Simulation summary

## cubic SrTiO3 (No. 221), Rh-for-Sr substitution
HSE06 results
r_min(Rh–O), charge state q = -1: 2.06 Å
displacement of Rh from the lattice site in charge state -1: 1.64 Å

## hexagonal NbSi2 (No. 180), Sb diffusion by exchange with a vacancy, on Si's site, paired with a vacancy of Si
r²SCAN results
remark: not checked against measurements
solute–vacancy binding enthalpy at 0 K (positive when the pair is bound): 0.67 eV

## the reaction Rh(EtCp)(CO)2* → Rh(CO)2* + (EtCp)* on Rh(111) precovered with 1.3 (EtCp) per nm², 1.57 nm² cell
rev-vdW-DF2 results
remark: this method missed its lab check on clean surfaces' barriers; only an estimate, as no saddle converged
forward activation barrier from the adsorbed reactant: 0.97 eV
transition-state energy referenced to the vapor-phase reactant: -2.47 eV

## PtAl2 (Fm-3m), fluorite-type structure, in biaxial tension in (110), equal strains in the plane, free along its normal
r²SCAN results
remark: past the first instability in r2SCAN
tension-positive in-plane direct stress along [001] at the highest stress reached: 3.42 GPa
normal stress σ acting in the plane at 90° to [001], at the highest point of the stress-strain curve (σ > 0 in tension): 7.50 GPa
shortest Al–Al bond length at peak stress among bonds present in the unstrained crystal: 2.85 Å
max. Al-Al interatomic distance at max. stress (zero-strain neighbor list): 3.35 Å
d_min(Pt–Al) at peak stress (neighbor pairs of the unstrained lattice): 2.56 Å
d_max(Pt–Al) at peak stress over pairs that are neighbors at zero strain: 2.61 Å

## atomic Si adsorbed on Si-terminated MnP-type RhSi(011) (axes b < a < c) precovered with 13.9 F per nm², 1.58 nm² cell
optB88-vdW//rev-vdW-DF2 results
remark: the same calculation in rev-vdW-DF2 missed its lab check on clean surfaces; the surface itself rearranges; the layer rearranges into a lower form than its reference; the layer has a lower arrangement that the search missed; the search may have missed a lower arrangement of the layer; may include a further rebuilding of the surface; the layer is metastable
formation energy with SiH4(g) and H2(g) as reference states: -0.31 eV
ΔE_ads relative to the clean surface (positive = weaker adsorption): 0.16 eV

## outward hopping of O atoms at the RhAl(110) surface with Al/Rh termination, 1.3 O atoms/nm², from its most stable site up to 2.15 Å deep to that on the surface
r²SCAN+rVV10 + harmonic transition-state theory on rescaled rev-vdW-DF2 geometries and vibrations results
remark: not checked against measurements
log₁₀(k/s⁻¹) at 200 °C: 11.2
log₁₀(k/s⁻¹) at 300 °C: 11.4
log₁₀(k/s⁻¹) at 400 °C: 11.6

## amorphous InGaZnO_x (In/Ga/Zn molar ratio 4/1/1), O atom (neighbours In at 2.09 Å (which has 4 O), In at 2.14 Å (5 O), In at 2.19 Å (5 O), In at 2.29 Å (6 O); 2.28 Å from the defect) at an O vacancy (charge +2; the missing O was bonded to 4 In; nearest metals In at 2.2 Å, In at 2.4 Å, In at 2.5 Å, In at 2.7 Å and In at 3.6 Å)
r²SCAN results
remark: such values missed their lab check; a learned potential made the glass; the sign means little, as η is near 1
¹⁷O quadrupolar coupling constant C_Q: 2.09 MHz
quadrupolar asymmetry parameter ηQ: 0.97

## amorphous InGaZnO_x (In/Ga/Zn molar ratio 2/3/1), O atom (bonded to 1 In and 2 Ga; 3.91 Å from the defect) at interstitial H (charge +1; as a hydroxyl; nearest metals Zn at 2.3 Å, Ga at 2.6 Å, In at 2.6 Å, In at 2.7 Å and Ga at 2.9 Å)
LAK on r²SCAN geometries results
remark: such values missed their lab check; a learned potential made the glass
¹⁷O quadrupolar coupling constant C_Q: 5.52 MHz